Task: estimate the DFT-r2SCAN result for LuRuSi (Pnma).
Answer: width of the energy window where the principal components of Re ε differ in sign 0.00 eV, metric chroma (C*) 2, lightness in CIE L*a*b* colour space 74, a* value -1, CIE b* 2 and minimum plasma frequency over polarization directions 2.17 eV

Q: What does DFT-r2SCAN give for IrBe$_3$ (P6$_3$/mmc)?
A: The net magnetization is 0.0 μ_B/atom.